Calculated properties

We ran r2SCAN ΔSCF on r2SCAN+rVV10 geometries on a Cl atom (bonded to Ta; accepting an H bond from O; one of 3 alike) of intact adsorbed TaCl5 on am-HfO2 with a surface OH concentration of 6.7 per nm² (θ = 0.84 nm⁻²) (remark: not checked against measurements; one small patch, and a learned potential made the glass; a bond of the surface opens) and found that its Cl 2p3/2 BE shift from the 5-atom average of Cl bonded to Ta in gas-phase TaCl5 is -2.98 eV, its ΔBE_i(Cl 2p3/2) vs. gas-phase TaCl5 (Cl bonded to Ta), mean over 5 such atoms is -2.16 eV and its core-hole screening (final-state) term of the Cl 2p3/2 shift relative to Cl bonded to Ta in gaseous TaCl5, a 5-atom average is -0.82 eV.
We ran r2SCAN ΔSCF on r2SCAN+rVV10 geometries on a Cl atom (in Cl2H2NV; bonded to V; one of 2 alike) of the adsorbed product of the step O-VCl3* + NH3 → O-VCl2(NH2)* + HCl (earlier: VCl4 binds at O-H and loses Cl as HCl) on α-cristobalite SiO2(101) surface with 4.9 single silanol groups per nm² (θ = 0.61 nm⁻²) (remark: not checked against measurements; the product may have lower forms) and found that its Cl 2p3/2 core-level shift (CLS) from the line of Cl bound to H in gas-phase HCl is -2.50 eV, its initial-state contribution to the Cl 2p3/2 core-level shift relative to Cl bonded to H in gas-phase HCl is -0.24 eV and its final-state contribution to the Cl 2p3/2 core-level shift relative to Cl bonded to H in gas-phase HCl is -2.26 eV.